First-principles data

At the DFT-r2SCAN level, tetragonal AsGaIn2Sb2 (No. 115) (at p = 8 GPa) shows a lowest optical-branch frequency at the BZ center (negative for an imaginary mode) of 19.77 cm-1. According to DFT-PBEsol, Ti3MoCuNi (I4/mmm) (-1% biaxial strain in the (110) plane) has a lowest optical-branch frequency at the BZ center (negative for an imaginary mode) of -43.60 cm-1.